SrFe2P4O14 (P-1) (no spin) was studied in PBE+U (remark: doubtful: it includes the strain energy of another functional's geometry), where its E − E$_{FM}$ (reference started ferromagnetic) equals 3286 meV per Fe atom.